First-principles data

| Formula | System | Functional | Remark | Result |
|---|---|---|---|---|
| interfacial P at coincident Cu(111)/w-AlN(0001) (Al-terminated) | one solute atom per 0.72 nm², matched at 13:9 surface cells, rotated by 13.9°, AlN strained by -2.2% and -2.2% | RPBE | the same calculation in r2SCAN missed its lab check; an idealized interface, with no sites tried inside the AlN; the conductor would break within itself first | Rice-Wang embrittlement energy per solute atom, signed negative for embrittlers and positive for cohesion enhancers, solute ending up on the Cu fracture surface -0.05 eV |
| gaseous SiHI | name: iodosilylene | binary-encounter-Bethe (BEB) theory on G0W0 levels//ωB97X-D3(BJ) | this method missed its lab check | total electron ionization (EI) cross-section maximum 10.1 Å² |
| amorphous SiO2 slab bearing 1.4 free OH groups per square nanometer | recoil ejection of Si(OH) from the surface, kick along the outward normal to the group Si(OH) as a whole, which has 3 Si-O bonds to the surface and whose Si lies 1.05 Å below the highest atom, 1.45 nm² cell at 0 K | PBEsol on r2SCAN geometries | not checked against measurements; a learned potential made the glass | unrelaxed binding energy of Si(OH) (cost of removal as a neutral unit, all atoms fixed) 15.35 eV |
| pristine Ir(111) | O atom (in CO; bonded to C) of the adsorbed product of the step CCTBA → CO* + C11H10Co2O5* (CCTBA dissociates at its Co-C bond), coverage 0.98 per nm² | RPBE ΔSCF on r2SCAN+rVV10 geometries | not checked against measurements; the product may have lower forms | ΔE_B(O 1s) + Φ(adsorbate-free surface), relative to gaseous Co2(CO)6(HC≡CtBu), O bonded to C -3.90 eV |
| vitreous LaAlO3 | reaction La-O + HCl → La-Cl + H-O of one molecule with one La-O bond, at one 2.7 Å bond picked as typical, with the attacked La bonded to 7 O, and the leaving O to 2 Al and 2 La at angles of 77°, 92° and 134° to the bond | PBE0-D3(BJ) on r2SCAN+rVV10 geometries | a learned potential made the glass; the molecule falls apart with no barrier; the attacked bond doesn't fully break | calculated Γ-point electronic gap of the cell in the reaction's final state 5.92 eV |
| bare rutile TiO2(110) | reaction Ti(SCH3)4* + 4 H* (on O) → Ti vacancy holding 4 H + Ti(SCH3)4(g) at a top Ti atom (originally bonded to 5 O), 1.15 nm² cell | rev-vdW-DF2//r2SCAN+rVV10 | not checked against measurements; a state may be metastable; sensitive to the slab's thickness | desorption energy of the volatile etch product 2.73 eV |
| a bilayer of ZrSSe (S-Zr-Se from the bottom) on SnS2 in AbC BcA stacking | sites lettered from the bottom, anions in capitals, strained to a common lattice | rev-vdW-DF2 with spin-orbit coupling | not checked against measurements | Γ-point valence band edge referenced to the upper vacuum level -5.847 eV; projected weight of the highest-energy valence band state on layer 1 from the bottom 0.00 %; projected weight of the highest-energy valence band state on layer 2 from the bottom 100 %; conduction band minimum at M relative to the top vacuum level -5.555 eV; layer 1 contribution to the CBM (layers counted from the bottom) 55 %; layer 2 contribution to the CBM (layers counted from the bottom) 45 % |
| additional F atom in a-Ta4N | mean over cells, no tunneling | r2SCAN + harmonic transition-state theory | not checked against measurements; a most stable site has a host atom moved to another place, and a lower one may have been missed; for H in metallic glasses such barriers are mostly above the measured ones; a learned potential made the glass; may be off by several orders of magnitude | log₁₀(D/m² s⁻¹) at 25 °C -43.5; log₁₀(D/m² s⁻¹) at 100 °C -36.1; log₁₀(D/m² s⁻¹) at 400 °C -23.1 |
| reaction Rh(CH2CHCH2)* → Rh* + CH2CHCH2* on Si-terminated MnP-type RhSi(011) (axes b < a < c) precovered with 15.2 Si per nm² | 1.58 nm² cell | rev-vdW-DF2 | this method puts whole depositions too far uphill | ΔE_rxn (species adsorbed separately) -0.11 eV |
| bare W(110) surface | one impact of a neutral 25 eV Kr atom, incident along the normal, on a line that passes 0.87 Å from W at the top and 0.84 Å from W 2.1 Å below the top, slab at 0 K, depths below the host's highest atom, negative above it | r2SCAN molecular dynamics | one trajectory, not a mean | ΔE_pot at 1.3 fs -0.04 eV; ΔE_pot at 9.8 fs -0.03 eV; ΔE_pot at 18.4 fs 0.15 eV; ΔE_pot at 27 fs 1.13 eV; ΔE_pot at 36.2 fs 7.33 eV; ΔE_pot at 42.9 fs 15.12 eV |
| initially bare TiN(111), ending in Ti, then modified (N replaced by 3 Cl: 1.1 per nm²) | recoil ejection of Cl from the surface, kick along the outward normal to the Cl atom, which has 3 Cl-Ti bonds to the surface and is outermost, 0.93 nm² cell at 0 K | r2SCAN molecular dynamics | not checked against measurements | outward kinetic energy of escaped chlorine (estimated, 5.44 eV recoil) 0.22 eV; outward kinetic energy of escaped chlorine (estimated, 7.338 eV recoil) 2.15 eV |
| reaction Pt(CH3)2(cod)* + O* → Pt(CH3)2* + cyclo[CH(O)CH2CH2CHCHCH2CH2CH]* on Pt(111) | cod: 1,5-cyclooctadiene | optB88-vdW//rev-vdW-DF2 | the same calculation in rev-vdW-DF2 missed its lab check; only an estimate, as no saddle converged | activation energy relative to the separately adsorbed reactants 1.47 eV |